Calculated properties

According to rev-vdW-DF2, the decomposition of chemisorbed or physisorbed CH2C(NH2)NH2 to surface-bound CH2C(NH)NH2 and H on Ni/Si-terminated NiSi(111) (remark: the surface itself rearranges) has a N-H distance in the transition state (breaking bond) of 1.47 Å, a magnitude of the transition state's imaginary frequency (rigid slab) of 1180 cm-1, a net Bader charge on the adsorbate in the transition state of -1.63 e and a zero-point correction to the forward barrier of -0.20 eV.

At the r²SCAN+rVV10 level, (cyclopentadienyl)trimethoxohafnium adsorbed on a full inhibitor layer of acetylacetone (enol) (bound by Hacac → C5H7O2* + ½ H2; 2.7 per nm²), less one molecule per cell, on bare W(110) (1.48 nm² cell) shows a shortest distance from the molecule's C to the surface's W of 2.18 Å, a height of the precursor's Hf above the undisturbed layer's top heavy atom of 0.9 Å and a net Bader charge of the adsorbed molecule of -1.15 e.

At the optB88-vdW//rev-vdW-DF2 level, AlBr2 adsorbed on Mo(110) (remark: the same calculation in rev-vdW-DF2 missed its lab check; some starts fell apart, so it may be short-lived) shows a formation energy (against Al(s), HBr(g) and H2(g)) of -4.12 eV.

According to LAK on r²SCAN geometries, a Zn atom (neighbours O at 1.87, 1.88 and 2.06 Å; nearest metal In at 2.81 Å; 2.02 Å from the defect) at an O vacancy (charge +1; the missing O was bonded to 3 In and 1 Zn; nearest metals In at 2.0 Å, Zn at 2.0 Å, In at 2.4 Å, In at 2.8 Å and Zn at 3.7 Å) in amorphous multicomponent oxide with In, Ga and Zn cations in a mole ratio of 1:1:2 (remark: not checked against measurements; a learned potential made the glass; the isotropic part lacks core polarization; this form is never the stable one in HSE06) has an isotropic ⁶⁷Zn hyperfine coupling of 88.0 MHz, a principal ⁶⁷Zn hyperfine value (smallest in size) of 77.0 MHz, a principal ⁶⁷Zn hyperfine value (middle in size) of 81.0 MHz and a principal ⁶⁷Zn hyperfine value (largest in size) of 105 MHz.

According to r²SCAN+rVV10, the reaction Ge2H6(g) → GeH3* + GeH3* (dissociative adsorption) at the two atoms of one dimer (bare Si and bare Si) on Si(001)-(2×1):H with one As atom immediately below the reaction site, which is itself not part of the H coverage (lateral cell area of 2.36 nm²) has a Ge-Si distance at the transition state (a bond that the reaction forms, shorter of two) of 2.61 Å, a Ge-Si distance at the transition state (a bond that the reaction forms, longer of two) of 3.85 Å, a Ge-Ge distance at the transition state (a bond that the reaction breaks) of 2.56 Å and a lower bound on the transition state's imaginary frequency of 138 cm-1.

According to scalar-relativistic CCSD(T), the W–Hg pair (neutral atoms, isolated) (lowest state found, impact parameter b = 0, vs. Ecm) (remark: not checked against measurements; lacks spin-orbit coupling, which matters here) has a distance of closest approach (at 1 eV) of 2.290 Å, a distance of closest approach (at 3 eV) of 2.107 Å, a distance of closest approach (at 30 eV) of 1.567 Å and a distance of closest approach (at 100 eV) of 1.268 Å.

According to LAK on r²SCAN geometries, an O atom (bonded to 2 In and 2 Zn; 2.76 Å from the defect) at an O vacancy holding one H (charge +1; as H on metal; the missing O was bonded to 1 Ga and 2 Zn; nearest metals Ga at 1.8 Å, Zn at 2.0 Å, Zn at 2.3 Å, Zn at 2.9 Å and Zn at 3.2 Å) in amorphous In-Ga-Zn oxide (In:Ga:Zn = 5:1:3) (remark: such values missed their lab check; a learned potential made the glass; the sign means little, as η is near 1) has a quadrupole coupling C_Q of ¹⁷O of -1.38 MHz.

At the r²SCAN+rVV10 level, one Al atom on a free-standing pristine ZrS2 monolayer with the octahedral 1T structure (remark: this method missed its lab check; may not be converged) shows a binding energy (at its deepest site, against the free atom, positive if bound) of 2.50 eV, an energy relative to the free atom (at the transition state for passing through) of 0.38 eV, an energy relative to bulk Al (at its deepest site) of 1.23 eV and an energy relative to bulk Al (at the transition state for passing through) of 4.12 eV.

At the RPBE//r²SCAN+rVV10 level, the reaction F(g) → F(surface) on initially unpassivated copper (110) surface with fluorine adsorbed to an areal density of 8.4 atoms/nm² (A = 0.72 nm² per surface cell) (remark: r2SCAN+rVV10 missed its lab check) shows a mean reaction energy (from zero up to this coverage) of -3.58 eV.

At the DFT-r2SCAN level, a Zn atom (bonded to 4 O; 3.45 Å from the defect) at interstitial H (charge -1; as a hydroxyl; nearest metals Zn at 2.3 Å, Zn at 2.3 Å, Zn at 2.4 Å, Zn at 2.5 Å and Zn at 2.7 Å) in non-crystalline In-Zn oxide of metal composition In:Zn = 1:3 (remark: not checked against measurements; a learned potential made the glass; it may ionize in a larger cell; metals trap two of the electrons, and in HSE06 such forms are almost never as stable as charge +1; includes a lasting rearrangement of the glass; without the cell's charged background, about 0.2 eV higher per unit of positive charge; with the core hole its sign may differ) shows an initial-state Zn 1s binding-energy shift (relative to its element's mean in the defect-free film) of 0.15 eV and an initial-state Zn 1s binding-energy shift (relative to the same atom without the defect) of -0.16 eV.

At the r²SCAN+rVV10 level, a freestanding (100)-oriented rutile TiO2 (P42/mnm) film 6 cation layers thick ((2×2) cell, 3 H2O(ads)/54 Å² on each side) (remark: this method missed its lab check) shows a surface energy (mean of both faces, relative to the crystal and free H2O at 0 K) of 0.05 J/m2 and an energy change from the bare film (per H2O taken up, negative if favorable) of -1.257 eV.

According to PBEsol ΔSCF on r²SCAN+rVV10 geometries, a C atom (bonded to H and 2 C; one of 5 alike) of intact adsorbed benzaldehyde on TiN(111) covered by 2/3 ML O + 1/3 ML OH, both on the N sites that continue the bulk lattice (at a coverage of 1.08/nm²) (remark: its lab check passed, but had no case like this; an idealized termination; a bond of the surface opens) has a core-level C 1s binding energy (from the Fermi level, calibrated to one measured line) of 284.40 eV.